Ti2W3 in R-3m; r²SCAN; ΔE_f -0.05 eV per atom
MoO₂ in Fm3̄m, cubic; GGA-PBEsol; ΔE_f -1.73 eV per atom; vs experiment: MoO2 (monoclinic, P21/c): formation enthalpy -586 kJ/mol (298 K)
Ta2W3S10 in Cm; rVV10; ΔE_f -1.00 eV per atom
Cs₃RbSc₄S₈ in R3m, rhombohedral; r2SCAN+rVV10; ΔE_f -2.07 eV per atom